First-principles data

When a sheet of MoTe2 is calculated with optB86b-vdW, the calculated smallest direct gap is 1.106 eV.